Formula; Space group; Method; Result
FeCo3Zn2; Cmmm; r2SCAN; "nearest-neighbour bond length d(Fe–Co) 2.43 angstrom; nearest-neighbour bond length d(Co–Zn) 2.45 angstrom"
NaCa2VF8; Cmmm, #65; r²SCAN+U; "nearest-neighbour bond length d(V–F) 1.93 angstrom; nearest-neighbour bond length d(Na–F) 2.15 angstrom; nearest-neighbour bond length d(Ca–F) 2.20 angstrom"
HfZr6Nb; Amm2, #38; r2SCAN; "nearest-neighbour bond length d(Zr–Nb) 2.98 angstrom; minimum Zr–Zr interatomic distance 3.01 angstrom; nearest-neighbour bond length d(Hf–Zr) 3.11 angstrom"
InSeI (indium selenide iodide); P3m1, #156; r²SCAN+rVV10; "nearest-neighbour bond length d(In–Se) 2.67 angstrom; nearest-neighbour bond length d(In–I) 3.09 angstrom"
Ca8Rh4B; Fd-3m, #227; r2SCAN; "nearest-neighbour bond length d(Rh–B) 2.06 angstrom; nearest-neighbour bond length d(Ca–B) 2.95 angstrom; nearest-neighbour bond length d(Ca–Rh) 2.98 angstrom"
TaNbCo2Sn2; Pm, #6; r2SCAN; "nearest-neighbour bond length d(Co–Sn) 2.56 angstrom; nearest-neighbour bond length d(Ta–Co) 2.56 angstrom; nearest-neighbour bond length d(Nb–Co) 2.57 angstrom"
YNi12B6; Cmc21; r2SCAN; "nearest-neighbour bond length d(Ni–B) 1.97 angstrom; nearest-neighbour bond length d(Y–B) 2.96 angstrom"
La2Sc3Si4; P21/c, #14; r2SCAN; "minimum Si–Si interatomic distance 2.52 angstrom; nearest-neighbour bond length d(Sc–Si) 2.78 angstrom; nearest-neighbour bond length d(La–Si) 3.06 angstrom"
LaSnTe; I4/mmm, #139; r²SCAN+rVV10; "minimum Sn–Sn interatomic distance 3.09 angstrom; nearest-neighbour bond length d(La–Te) 3.22 angstrom"
VRh3Zn2; P4/mmm, #123; r2SCAN; "nearest-neighbour bond length d(Rh–Zn) 2.57 angstrom; nearest-neighbour bond length d(V–Rh) 2.57 angstrom"
Ca2PdCu3Ga4; P-4m2, #115; r2SCAN; "nearest-neighbour bond length d(Cu–Ga) 2.44 angstrom; nearest-neighbour bond length d(Pd–Ga) 2.48 angstrom; nearest-neighbour bond length d(Ca–Cu) 3.14 angstrom"
Hf3Mn2Ga; P4/mmm, #123; r2SCAN; "nearest-neighbour bond length d(Hf–Mn) 2.67 angstrom; nearest-neighbour bond length d(Hf–Ga) 2.87 angstrom"